Crystal; Case; Functional; Remark; Result
HfO2/SiO2 on strained Si0.75Ge0.25(001) lattice-matched in plane to Si; "Si dangling bond (backed by one Ge, one O and one Si) with added S (charge -1; 0.2 Å into the Si0.75Ge0.25 from the Si0.75Ge0.25/SiO2 interface at the channel's upper face; nearest its centre are S at 1.0 Å, Si at 1.0 Å and O at 2.4 Å) in a stack"; PBEsol on HSE06 geometries; "atoms' shifts narrowly missed their lab check; one small model of the interface; the alloy is an ordered stand-in"; "defect-induced initial-state Si 2p core-level shift for one atom 1.0 Å from the defect center -0.39 eV; defect-induced initial-state O 1s core-level shift for one atom 2.4 Å from the defect center -0.38 eV; defect-induced initial-state Ge 2p core-level shift for one atom 2.7 Å from the defect center -0.43 eV; defect-induced initial-state Si 2p core-level shift for one atom 2.8 Å from the defect center -0.42 eV; defect-induced initial-state O 1s core-level shift for one atom 3.0 Å from the defect center -0.32 eV; defect-induced initial-state O 1s core-level shift for one atom 3.2 Å from the defect center -0.34 eV"
Si4O5N2 on (001)-oriented Si; "Si dangling bond (backed by three Si, a model of the Pb1 centre) with added O (charge -1; 0.2 Å into the Si from the interface; nearest its centre are O at 0.8 Å, Si at 0.8 Å and Si at 2.4 Å) in a stack"; PBEsol on HSE06 geometries; "atoms' shifts narrowly missed their lab check; one small model of the interface"; "defect-induced initial-state Si 2p core-level shift for one atom 0.8 Å from the defect center -0.03 eV; defect-induced initial-state Si 2p core-level shift for one atom 2.4 Å from the defect center -0.37 eV; defect-induced initial-state O 1s core-level shift for one atom 2.5 Å from the defect center -0.88 eV; defect-induced initial-state Si 2p core-level shift for one atom 2.7 Å from the defect center -0.32 eV; initial-state contribution to the defect-induced Si 2p binding-energy shift ΔE_B, averaged over 2 atoms at a distance of 2.8 Å from the defect center -0.40 eV; defect-induced initial-state N 1s core-level shift for one atom 3.0 Å from the defect center -0.93 eV"